Simulation summary

With DFT-LDA, we obtain for rutile TiO2 with 1 La for Ti and 1 V for Ti in 16 formula units (lowest arrangement found, stress-free, space group P1, the ideal rutile cell's axes a ≤ b, single domain at 0 K and fixed strain) (remark: the same calculation in r2SCAN+rVV10 missed its lab check; the rutile cell is partly reconstructed; the rutile cell can't hold a distortion that may lower it; the cell is polar, so this may be a frozen ferroelectric's response; undoped rutile TiO2 comes out much too soft) an average static dielectric constant of 146, a static relative permittivity along the a axis of 105, a total (electronic + ionic) dielectric constant along b of 103 and a static dielectric tensor component εcc of 229.